Compound & Space group & Case & Theory & Lowest optical-branch frequency at the BZ center (negative for an imaginary mode) [cm-1] \\
\hline
tetragonal ordered InAs0.8Sb0.2 & I-4m2 & +2.4% uniaxial strain along [001], other dimensions held & PBEsol & 35.94 \\